Simulation summary

a-InGaO (In:Ga = 1:2), O atom (bonded to 1 In and 2 Ga; 3.99 Å from the defect) (the higher in coupling of 2 such) at an O vacancy holding two H (charge 0; as two H on metals; the missing O was bonded to 3 Ga; nearest metals Ga at 1.9 Å, Ga at 2.3 Å, Ga at 2.4 Å, Ga at 2.9 Å and Ga at 3.0 Å); HSE06 on r2SCAN geometries (remark: such values missed their lab check; a learned potential made the glass); nuclear quadrupole coupling constant C_Q of ¹⁷O: 6.04 MHz
Mo atom inserted into amorphous Al2SiO5, Fermi level at mid-gap; DD-PBE0 on r2SCAN geometries (remark: not checked against measurements; a learned potential made the glass; a higher charge may be more stable); most stable charge state: 2 e
zinc-blende gallium arsenide (No. 216), Ni_Ga, neutral, 3 unpaired electrons, 1e20 defects/cm³; r2SCAN + T-matrix and Boltzmann transport (remark: this method missed its lab check; leaves out scattering by the defect's spin or reorientation); average phonon-defect scattering rate at 0.5 THz due to force-constant changes only: 0.017 ns⁻¹; average phonon-defect scattering rate at 1 THz due to force-constant changes only: 0.29 ns⁻¹; average phonon-defect scattering rate at 1.5 THz due to force-constant changes only: 1.5 ns⁻¹; average phonon-defect scattering rate at 2 THz due to force-constant changes only: 5.8 ns⁻¹; average phonon-defect scattering rate at 3 THz due to force-constant changes only: 19 ns⁻¹; average phonon-defect scattering rate at 4 THz due to force-constant changes only: 6.2 ns⁻¹
single H substituting for one O in amorphous In–Mg oxide of composition In:Mg = 5:1; DFT-r2SCAN (remark: a learned potential made the glass; not checked against measurements; only 6 of 12 sites gave a value; leaves out levels buried in the valence band; some of its traps are shallow in r2SCAN, and may ionise in a larger cell); inter-site standard deviation of the occupied defect-state Kohn-Sham eigenvalue, charge -1: 0.32 eV
fourth intermediate in the aqueous cleavage of the Ti-O bond of Ti(OSiH3)2(OH)-OSiH3 (a cluster model of a silicate of Ti) by H2O2 (keeping its O-O bond), 3 further explicit waters, etchant at 1 mol/L, a path on which the metal first binds the new group; at this point: with the bond whole and a new group other than water on the metal; ωB97M-V/SMD//B3LYP-D4; Ti(central)–O(leaving) Wiberg index: 0.74; IAO partial charge of the central Ti: 1.43 e; leaving O atom charge (IAO): -0.94 e
pristine (100) facet of MgO, one impact of a neutral 25 eV H atom, incident along the normal, on a line that passes 1.09 Å from O at the top and 1.11 Å from Mg at the top, slab at 0 K, depths below the host's highest atom, negative above it; r2SCAN molecular dynamics (remark: the slab is thin for this impact; one trajectory, not a mean); depth coordinate of the projectile at time 0.1 fs: -3.11 angstrom; depth coordinate of the projectile at time 1 fs: -2.48 angstrom; depth coordinate of the projectile at time 1.9 fs: -1.85 angstrom; depth coordinate of the projectile at time 2.9 fs: -1.22 angstrom; depth coordinate of the projectile at time 3.8 fs: -0.59 angstrom; depth coordinate of the projectile at time 4.8 fs: 0.03 angstrom
amorphous In-Ga-Zn oxide (In:Ga:Zn = 1:1:4), Zn atom (neighbours O at 1.93, 1.95, 1.96 and 2.04 Å; nearest metal Zn at 2.82 Å; 4.26 Å from the defect) at an O vacancy (charge +1; the missing O was bonded to 4 Zn; nearest metals Zn at 1.8 Å, Zn at 2.1 Å, Zn at 3.1 Å, Zn at 3.2 Å and In at 3.4 Å); DFT-r2SCAN (remark: not checked against measurements; a learned potential made the glass; it may ionize in a larger cell; the isotropic part lacks core polarization; this form is never the stable one in HSE06); ⁶⁷Zn isotropic hyperfine parameter A_iso: 8.6 MHz; ⁶⁷Zn hyperfine tensor eigenvalue closest to zero: 8.1 MHz; intermediate-magnitude ⁶⁷Zn A-tensor principal component: 8.6 MHz; largest-magnitude principal component of the zinc-67 hyperfine interaction: 9.2 MHz
rutile TiO2 (P42/mnm), Pd on Ti's site, charge +1, spin 1/2, about C1 symmetry, nucleus: Ti with 6 O at 1.82 to 2.19 Å, 2.19 Å from the atom with the most spin; DFT-HSE06 (remark: hardly checked against measurements for such a metal; a lower, rearranged state exists); ⁴⁷Ti isotropic hyperfine coupling constant: 2.20 MHz; axial component of the ⁴⁷Ti hyperfine tensor, (A∥ − a_iso)/2: -0.11 MHz
Au (Fm-3m), dissolved Na; PBEsol on r2SCAN geometries (remark: the same calculation in r2SCAN missed its lab check on differences between solutes); equilibrium activation energy for diffusion by the vacancy mechanism, relative to its most stable site: 1.27 eV
α-cristobalite SiO2(101) with 4.9 single silanols per nm², band of the O-H stretch of weakly hydrogen-bonded OH2 bonded to Y (one mode per cell) at the reacting site after the step Y-O-H* + HfCl4 → Y-O-HfCl3* + HCl (earlier: YCp3 binds at O-H and loses Cp as CpH, then H2O replaces the grafted group's Cp with OH, releasing CpH (twice)), 1.6 nm² cell; r2SCAN+rVV10 (remark: such values missed their lab check in r2SCAN+rVV10; one OH had gained or lost an atom beforehand, which the equation doesn't show; the product may have lower forms; rough for a hydrogen-bonded group); anharmonic wavenumber ν̃_anh (Morse approximation): 3443 1/cm
wurtzite Al0.67Sc0.33N(0001) capacitor with short-circuited Mo(110) electrodes, 8 cation planes thick, ordered alloy with zigzag chains of the rarer cation, at -1% biaxial strain, bcc Mo strained to fit the film, abrupt single-domain model; PBEsol on r2SCAN+rVV10 geometries (remark: the same calculation in HSE06 missed its lab check; the electrode is strained by up to 5.3%); electron barrier height for polarization directed away from the interface: 0.79 eV; EC − EF at the interface that the polarisation points towards: 0.70 eV; hole Schottky barrier height with polarization pointing away from the interface: 2.04 eV; EF − EV at the interface that the polarisation points towards: 2.13 eV
gas-phase dissociative ionization e⁻ + TiPh(OMe)3 → Ti(OMe)3⁺ + Ph + 2 e⁻; PBE0-D3(BJ)//ωB97X-D3(BJ) (remark: not checked against measurements); 0 K thermochemical threshold energy: 9.40 eV